Task: estimate the DFT-PBEsol result for ordered ZnSe0.2Te0.8 [I-4, #82].
Answer: B_0 53 GPa

Task: estimate the PET-OMAD-S (machine-learned potential) result for AgCuHgGeTe4 [I-4, #82] (+0.8% [110] uniaxial strain).
Answer: strain energy E_s 0.227 meV/atom and axial stress under uniaxial loading (tensile positive) 0.326 GPa